DFT results

crystal & symmetry & case & functional & remark & result \\
\hline
orthorhombic SrCuMnGe$_2$ & F222, no. 22 & ordered F222 structure & PET-OMat-S (machine-learned potential) & not the ground state & volume 19 Å^3/atom \\
orthorhombic Cu$_3$Ta$_{13}$ & Amm2, no. 38 & - & r2SCAN+SOC & - & density of states N(E) averaged over approximately E$_F$ ± 0.4 eV 0.891 states/eV per atom \\
trigonal Ta$_3$Pt$_3$Cu$_4$ & P3m1, no. 156 & - & MACE-MPA-0 (machine-learned potential) & - & G$_{VRH}$ 46.81 GPa; aggregate Young's modulus Y (VRH) 129.1 GPa; elastic stiffness constant C$_{11}$ 259.2 GPa; elastic stiffness constant C$_{12}$ 182.4 GPa; elastic stiffness constant C$_{13}$ 108.5 GPa; elastic stiffness constant C$_{33}$ 282.3 GPa \\
Zn4SSeTe2 & C2/m & - & PBEsol & - & density of states N(E) averaged over approximately E$_F$ ± 0.2 eV 0.271 states/eV per atom \\